Task: estimate the HSE12 result for a sheet of Hf3S2SeTe3.
Answer: calculated maximum gap around the Fermi energy 0.761 eV and calculated highest occupied to lowest unoccupied eigenvalue gap 0.761 eV

Task: estimate the HSE06 result for tetragonal SrRu2Ge2 (I4/mmm, #139).
Answer: calculated band gap 0.00 eV

Q: What does r²SCAN+rVV10 give for a Ru-for-W substitution in 2H-WTe2 (P63/mmc, #194) (site fraction 1/8)?
A: The cell parameter a is 3.550 angstrom, the c-axis length is 14.12 angstrom, the average distance from the impurity site to the 6 nearest atoms is 2.675 angstrom and the ΔV/V (per-atom volumes) is 0.297 %.

Q: What does r²SCAN give for tetragonal K2LiAg3V2O8 (P-4, #81) (remark: doubtful: it relaxed to a cell whose proportions differ from the given one's by over 8%)?
A: The E_f is -1.87 eV per atom.

Task: estimate the PBEsol result for monoclinic CaYCuTe3 (P21/m, #11) (remark: without LO-TO splitting).
Answer: highest optical phonon frequency at Γ 189 cm⁻¹

Task: estimate the r²SCAN+rVV10 result for Mo4Se3Te5 (Cm).
Answer: average distance from Se to its 3 nearest neighbors 2.551 angstrom

Q: What does PBEsol+D3(BJ) give for the (100) surface plane of tetragonal Cs2SbOF5 (I4mm, #107) (thickness t = 6.3 Å) (remark: doubtful: it includes the strain energy of another functional's geometry)?
A: The surface energy is 0.24 J m-2.

Task: estimate the HSE06 result for Ge substituting for As in Al8P6AsSb (Amm2) (1 in 4).
Answer: calculated maximum gap around the Fermi energy 0.792 eV and calculated highest occupied to lowest unoccupied eigenvalue gap 0.000 eV